{"formula": "Mn3Al2B2(061)", "sg": "Cmmm, no. 65", "case": "top layer B, then Mn", "xc": "DFT (r2SCAN)", "displacement of surface boron atoms away from the middle of the slab [Å]": -0.18}
{"formula": "In2Si1.5Ge0.5O7", "sg": "C2/m, no. 12", "case": "random mixed crystal", "xc": "hybrid DFT (HSE06)", "calculated VBM–CBM gap [eV]": 4.48}